{"compound": "S-for-Si substitution at the Σ5 (310)[001] STGB of fluorite CoSi2", "system": "one solute per 0.89 nm² of boundary area", "method": "DFT-PBEsol", "remark": "not checked against measurements", "minimum segregation energy over all sites, relative to a substitutional site in bulk CoSi2 (negative if bound) [eV]": -1.25}
{"compound": "Cu incorporated on the Si sublattice where Si-terminated CoSi2(111) meets Ta-terminated WC-type TaN(0001) in a coincidence lattice", "system": "substitutional solute on the Si sublattice at 1.2 Å from the interfacial plane, 0.86 nm² per solute, 7:12 supercell matching, rotation 10.9°, in-plane strain in TaN of -2.2% and -2.2%", "method": "DFT (r2SCAN)", "remark": "not checked against measurements; an idealized interface, with no sites tried inside the TaN", "solute segregation energy, referenced to a substitutional site in bulk CoSi2 (negative values favour segregation) [eV]": -0.70}
{"compound": "substitutional Sb on the Si site at the Si-terminated CoSi2(111)/β-Si3N4(0001) coincidence interface", "system": "1 solute per 0.49 nm², 4:1 surface unit cell match, twist angle 0°, Si3N4 strain -1.2% and -1.2%", "method": "RPBE", "remark": "not checked against measurements; an idealized interface, with no sites tried inside the Si3N4", "minimum segregation energy over all sites, relative to a substitutional site in bulk CoSi2 (negative if bound) [eV]": -0.20}